Simulation summary

We ran r2SCAN+rVV10 on a free-standing (201) film of 5 cation layers cut from antipolar orthorhombic (Pbca) HfO2 (indexed on a 10.0 × 5.2 × 5.0 Å cell, bare) (remark: not checked against measurements; it may have no barrier to the lower form; only metastable) and found that its surface stress f along the 5.21 Å cell axis (f > 0 for tension) is -0.83 N/m, its transverse surface stress (90° to the 5.21 Å cell axis, tensile > 0) is 6.11 N/m and its magnitude of the surface shear stress along the 5.21 Å cell edge is 0.08 N/m.
We ran r2SCAN+rVV10 on an m-Hf₀.₅Zr₀.₅O₂ (-101) slab in vacuum (P21/c, 8 cation layers) (hafnium planes alternating with zirconium planes, each surface carrying 3 NH in place of 3 O per 35 Å² cell) (remark: not checked against measurements) and found that its surface stress f along the 5.21 Å cell axis (f > 0 for tension) is 1.25 N/m, its transverse surface stress (90° to the 5.21 Å cell axis, tensile > 0) is 0.17 N/m and its magnitude of the surface shear stress along the 5.21 Å cell edge is 0.00 N/m.